First-principles data

Calculations on LaTiAl2O6 (space group P-3m1, no. 164) with SevenNet-0 (machine-learned potential) yield a bulk modulus of 158 GPa.